DFT results

Zr2CSn MAX phase, Zr-site Sc, Sc doping level: 25% / r2SCAN meta-GGA / lattice parameter a: 3.378 Å / lattice parameter c: 14.69 Å / mean dopant-site bond length (CN = 3): 2.311 Å / change in average atomic volume: 0.294 %
WMoGe2Si2 (Amm2) / DFT (PBE) / lattice parameter a: 4.640 Å / b lattice parameter: 4.648 Å / lattice parameter c: 8.075 Å / ρ: 9.176 g/cm^3 / mean distance to the closest neighbouring atom: 2.647 Å / minimum atomic pair distance r_min: 2.642 Å
hexagonal Nb3TaC4 (P-6m2) / DFT (PBE) / lattice parameter a: 3.702 Å / lattice parameter c: 8.867 Å
Si4Ge3C (P-43m) / DFT (PBEsol) / lattice parameter a: 5.249 Å
SnTiS4, sheet, -3% in-plane biaxial strain / DFT (PBE) / lattice parameter a: 3.446 Å / b lattice parameter: 6.117 Å / thickness excluding van der Waals radii: 2.995 Å
rock-salt TlI, I-site Te, site fraction 1/16 / DFT (PBE) / lattice parameter a: 7.065 Å / mean dopant-site bond length (CN = 6): 3.358 Å / change in average atomic volume: -2.133 %
Co3NiSi8 (I4/mmm) / DFT (PBE) / lattice parameter a: 5.366 Å / lattice parameter c: 10.75 Å
orthorhombic Al2In3As2Sb3 (Imm2) / DFT (PBE) / lattice parameter a: 4.437 Å / b lattice parameter: 4.458 Å / lattice parameter c: 31.44 Å / ρ: 4.879 g/cm^3 / mean distance to the closest neighbouring atom: 2.686 Å / minimum atomic pair distance r_min: 2.567 Å
hexagonal Hf3As2S3 (P-62m) / DFT (PBE) / lattice parameter a: 7.174 Å / lattice parameter c: 3.693 Å
monoclinic MnCdCl4 (P2/m) / rev-vdW-DF2 / lattice parameter a: 6.200 Å / b lattice parameter: 3.754 Å / lattice parameter c: 6.540 Å / ρ: 3.599 g/cm^3 / mean distance to the closest neighbouring atom: 2.557 Å / lattice parameter β (conventional cell): 110.4 degrees
BaSrTi2O6 (P4mm) / DFT (PBE) / lattice parameter a: 5.603 Å / lattice parameter c: 4.072 Å / ρ: 5.412 g/cm^3 / mean distance to the closest neighbouring atom: 2.078 Å / average bond length from Ti to its 6 closest atoms: 2.004 Å
rhombohedral Zr4CN3 (R-3m) / DFT (PBE) / lattice parameter a: 3.273 Å / lattice parameter c: 32.04 Å